Simulation summary

Crystal  Case  Theory  Remark  Result
interstitial S in the subsurface of Si-terminated CoSi2(111)  2.0 S nm⁻², minimum-energy subsurface site no deeper than 2.58 Å  rev-vdW-DF2  this method missed its lab check on pure metals; the thin clean slab is slightly more stable with its upper planes slid; metastable, as a structure with a displaced host atom lies over 1 eV lower  sulfur absorption energy from H2S gas with release of H2 gas (positive = endothermic) 3.15 eV; energy relative to the S adatom 4.29 eV
P at a subsurface interstitial site of the Al/Sc-terminated Al3Sc(111) surface  P coverage of 1.1 atoms/nm², most favorable site 2.15 to 4.3 Å beneath the surface  RPBE on rescaled rev-vdW-DF2 geometries  the same calculation in rev-vdW-DF2 missed its lab check on pure metals; a host atom moved far off its site; metastable, as a structure with a displaced host atom lies over 1 eV lower  solution energy of phosphorus with respect to gaseous PH3 less 3/2 H2 (exothermic negative) 1.33 eV; energy relative to the P adatom 2.37 eV
interstitial B atom beneath the Mo(110) surface  B coverage of 1.8 atoms/nm², most favorable site 2.15 to 4.3 Å beneath the surface  BEEF-vdW on rescaled rev-vdW-DF2 geometries  the same calculation in rev-vdW-DF2 missed its lab check on pure metals  solution energy of boron with respect to gaseous BH3 less 3/2 H2 (exothermic negative) 0.55 eV; energy relative to the B adatom 1.31 eV
interstitial C atom beneath the Ru(0001) surface  1.7 C nm⁻², minimum-energy subsurface site no deeper than 2.15 Å  BEEF-vdW on rescaled rev-vdW-DF2 geometries  the same calculation in rev-vdW-DF2 missed its lab check on pure metals  E_abs(C) relative to gas-phase CH4 minus 2 H2 (negative = energetically favorable) 2.38 eV; energy relative to the C adatom 1.13 eV
subsurface interstitial O under the Si-terminated C54-TiSi2(111) surface  axes a < b < c, 1.5 O atoms/nm², most stable site 2.15 to 4.3 Å deep  RPBE on rescaled rev-vdW-DF2 geometries  the same calculation in rev-vdW-DF2 missed its lab check on pure metals; the clean surface is partly reconstructed  oxygen absorption energy from H2O gas with release of H2 gas (positive = endothermic) 1.27 eV; energy relative to the O adatom 2.09 eV
interstitial N atom beneath the Rh(110) surface  N coverage of 1.6 atoms/nm², most favorable site 2.15 to 4.3 Å beneath the surface  r2SCAN+rVV10 on rescaled rev-vdW-DF2 geometries  the same calculation in rev-vdW-DF2 missed its lab check on pure metals  solution energy of nitrogen with respect to gaseous NH3 less 3/2 H2 (exothermic negative) 2.72 eV; energy relative to the N adatom 2.04 eV